Simulation summary

With SevenNet-0 (machine-learned potential), we obtain for Al2CuNi (P4/mmm) (remark: doubtful: it relaxed to a cell whose proportions differ from the given one's by over 8%) a Hill-averaged shear modulus GH of 26.32 GPa, a polycrystalline Young's modulus (Hill) of 72.98 GPa, a single-crystal elastic constant C11 of 163.8 GPa, a single-crystal elastic constant C12 of 120.2 GPa, a single-crystal elastic constant C13 of 96.32 GPa and a single-crystal elastic constant C33 of 97.10 GPa.